Within PBEsol (partly with r2SCAN force constants) + T-matrix and Boltzmann transport, interstitial Co in 4H-SiC (space group P63mc) (4H polytype, charge +1, 2 unpaired electrons, no free-carrier scattering, 1e20 defects/cm³, averaged over directions) (remark: the same calculation in r2SCAN missed its lab check on dopants that give free carriers; the defect's scattering is probably a little low; leaves out scattering by the defect's spin or reorientation) is found to have a LTC at 300 K with a 20 nm boundary MFP of 24.2 W/mK, a LTC at 300 K with a 100 nm boundary MFP of 50.9 W/mK and a LTC at 300 K with a 1000 nm boundary MFP of 89.0 W/mK. Within HSE06 (partly with r2SCAN force constants) + T-matrix and Boltzmann transport, a Li-for-Ga substitution in alpha-GaN (neutral, 2 unpaired electrons, averaged over directions) (remark: the same calculation in r2SCAN missed its lab check; leaves out scattering by the defect's spin or reorientation; the change in the bonds probably reaches beyond the atoms calculated; from a small supercell, whose images affect the defect strongly; rough, as its distortion may be an artifact of one k-point) is found to have a lattice thermal conductivity κ_L (300 K, 1e17 defects/cm³) of 238 W/mK, a lattice thermal conductivity (LTC) with 1 × 10^18 defects/cm^3 at T = 300 K of 232 W/mK, a κ_ph (T = 300 K, n_def = 1 × 10¹⁹ cm⁻³) of 190 W/mK and a lattice contribution to the thermal conductivity at 300 K with 1 × 10²⁰ defects per cm³ of 90.3 W/mK. The Si interstitial in corundum-type Ga2O3 (charge +4, no free-carrier scattering, 1e20 defects/cm³, averaged over directions) was studied in HSE06 (partly with r2SCAN force constants) + T-matrix and Boltzmann transport (remark: the same calculation in r2SCAN missed its lab check on dopants that give free carriers; the defect's scattering is probably a little low), where its LTC at 300 K with a 20 nm boundary MFP equals 4.52 W/mK, its LTC at 300 K with a 100 nm boundary MFP equals 6.27 W/mK and its LTC at 300 K with a 1000 nm boundary MFP equals 8.81 W/mK. The As interstitial in zincite (ZnO) (charge +3, no free-carrier scattering, 1e20 defects/cm³) was studied in r2SCAN + T-matrix and Boltzmann transport (remark: this method missed its lab check on dopants that give free carriers; the defect's scattering is probably a little low; its structure depends on the supercell's size), where its lattice thermal conductivity perpendicular to the c axis at 300 K equals 20.7 W/mK and its phonon thermal conductivity parallel to the c-axis at T = 300 K equals 20.1 W/mK.